Computed values

monoclinic HfO2 [P21/c], N on O's site next to Nb on Hf's site
functional: HSE06 hybrid DFT
remark: N_O–Nb_Hf(+6) may not be converged
(+6/+5) defect level above the top of the valence band: 0.46 eV
(+6/+5) defect level below the bottom of the conduction band: 5.23 eV

Zr3GeO8 [I-42m], (101) surface, ending in O over Zr, from the bulk band edges
functional: HSE06 hybrid DFT
EA: 1.55 eV

AgAl3As2Se2 [P-4m2], F dopant on a Se site, in the growth that favours it most
functional: r2SCAN with HSE06 band edges
defect formation enthalpy with the Fermi energy at midgap: 1.89 eV

cubic BaCl2(110) [Fm-3m], BaCl2-terminated, with BaCl2 beneath
functional: r2SCAN+rVV10
offset of occupied surface levels above the VB edge: 0.54 eV
direction-averaged surface stress (tensile positive): 0.3 N/m

Ba3Bi2O6(100) [I4/mmm], Ba3Bi2O6-terminated, with Ba3Bi2O6 beneath, from the bulk band edges
functional: r2SCAN meta-GGA
EA: 1.24 eV

Mg3S2Se [Immm], Li dopant on a Mg site, site 2a at 0 0 0
functional: r2SCAN with HSE06 band edges
remark: further charges may be stable
number of unpaired electrons (q = 0): 1
number of unpaired electrons (q = -1): 0.00

Cu3PSe4 [Pmn21], O dopant on a Se site, site 4b at 0.24 0.66 0.62, in the growth that favours it most
functional: r2SCAN with HSE06 band edges
E_form at the VBM (q = 0): 0.97 eV
E_form at the VBM (q = -2): 3.27 eV

AcF2I [P-3m1]
functional: r2SCAN+rVV10
single-layer ionisation potential: 7.07 eV
monolayer electron affinity: 2.09 eV
overall nucleus-to-nucleus thickness of the 2D sheet: 8.29 Å
relaxation strain of the exfoliated layer: 0.0 %
interlayer distance in the bulk crystal: 11.74 Å
closest interlayer contact distance: 4.26 Å

As2Se3(10-11) [P-3m1], As-terminated, with 3 Se beneath, from the bulk band edges
functional: HSE06 hybrid DFT
ionization potential (IP): 5.16 eV

FeKNa2O3(001) [Pnma], terminated by 2 Na, with O beneath, from the bulk band edges
functional: r2SCAN+U
ionization potential (IP): 2.01 eV

BaBr6Th [Pmma], native Br interstitial
functional: r2SCAN+rVV10 with HSE06 band edges
number of unpaired electrons (q = +1): 0.00
number of unpaired electrons (q = 0): 1
number of unpaired electrons (q = -1): 0.00

Ta2V3Si [P63/mmc], (10-10) surface, ending in half a plane of Si over 2 V
functional: r2SCAN meta-GGA
work function: 4.39 eV

O4Sn2Ti(100) [P42/mbc], terminated by Sn (out of SnO2), with 2 O (out of SnO2) and Sn beneath
functional: r2SCAN meta-GGA
γ_surf: 0.29 J/m^2

bixbyite O3Y2, As interstitial migration, triply positive
functional: CCSD(T) embedded in RPA+
remark: this method missed its lab check
3D migration barrier: 2.14 eV

Mg2TiIr5B2 [P4/mbm], (100) surface, ending in Mg over Ir and, on the other side, ending in B over Ir
functional: r2SCAN meta-GGA
mean E_surf: 2.36 J/m^2
average tensile surface stress (τ11 + τ22)/2: 1.3 N/m

Hf6C5N [C2/m], (10-1) surface, ending in Hf6C5N over Hf6C5N
functional: r2SCAN meta-GGA
direction-averaged surface stress (tensile positive): 3.2 N/m

Ga3O3(PO4) [R3m], interstitial Li, in the growth that favours it most
functional: r2SCAN with HSE06 band edges
E_form at the VBM (q = +1): -2.53 eV
E_form at the VBM (q = 0): 2.84 eV

beta-NOTa, native Ta interstitial
functional: r2SCAN with HSE06 band edges
remark: further charges may be stable
emission bandwidth at 300 K for hole capture by a center of charge +3: 0.44 eV

Cs2Te3 [Cmc21], F dopant on a Te site, site 8b at 0.25 0.33 0.85, in the growth that favours it most
functional: r2SCAN+rVV10 with HSE06 band edges
defect formation enthalpy with the Fermi energy at midgap: 0.98 eV

NbCoRuZn [F-43m], (100) surface, ending in half a plane of CoRu over NbZn
functional: r2SCAN meta-GGA
direction-averaged surface stress (tensile positive): 2.3 N/m

NaPrTe2 [Fd-3m], Mg on Pr's site
functional: r2SCAN+rVV10 with HSE06 band edges
remark: further charges may be stable
unpaired electron count excluding 4f shells at charge 0: 1
unpaired electron count excluding 4f shells at charge -1: 0.00

MgZn4Se5 [P3m1], (10-10) surface, ending in Zn5Se5 over Mg2Zn3Se5, from the bulk band edges
functional: HSE06 hybrid DFT
ionization potential (IP): 6.51 eV

BeS [R3m], native Be interstitial
functional: HSE06 hybrid DFT
remark: further charges may be stable
(+2/+1) defect level above the top of the valence band: 3.18 eV
(+2/+1) defect level below the bottom of the conduction band: 0.92 eV
(+1/0) defect level above the top of the valence band: 3.31 eV
(+1/0) defect level below the bottom of the conduction band: 0.79 eV

CrSiZr(001) [Pnma], Zr-terminated, with Si beneath
functional: r2SCAN meta-GGA
direction-averaged surface stress (tensile positive): 0.6 N/m

Y0.25Ga1.75O3 [C2/m], configurationally random alloy
functional: HSE06 hybrid DFT
computed energy gap including spin-orbit interaction: 4.09 eV

O9Si3SrTi(0001) [P-6c2], terminated by half a layer of SrTi, with 3 O beneath, from the bulk band edges
functional: r2SCAN meta-GGA
ionization potential (IP): 4.11 eV

AlPd2SbTi2 [I-42d], O dopant on a Sb site
functional: r2SCAN with HSE06 band edges
remark: further charges may be stable
(0/−1) defect level above the top of the valence band: 0.34 eV
(0/−1) defect level below the bottom of the conduction band: 0.53 eV
(−1/−2) defect level above the top of the valence band: 0.63 eV
(−1/−2) defect level below the bottom of the conduction band: 0.23 eV

Al4Gd4O11(100) [Pm], terminated by 2 O, with O, Gd2Al2, O, 2 O, 2 O and O beneath, from the bulk band edges
functional: HSE06 hybrid DFT
ionization potential (IP): 3.59 eV

Ag2O2Pb(11-1) [C2/c], terminated by half a layer of Ag, with PbO beneath
functional: r2SCAN meta-GGA
γ_surf: 0.61 J/m^2

Cl7Cu2Rb3(001) [Ccce], terminated by 2 Cl, with Rb3Cu2Cl3 beneath
functional: r2SCAN+rVV10
local moment on the copper atoms nearest the surface: 0.51 μ_B

GeS4Sc2(100) [Pnma], S-terminated, with Ge beneath
functional: r2SCAN meta-GGA
outward relaxation of surface S atoms relative to the slab center: 0.09 Å

Pt3In7 [Im-3m], (100) surface, ending in half a plane of In over PtIn4
functional: r2SCAN meta-GGA
work function: 4.27 eV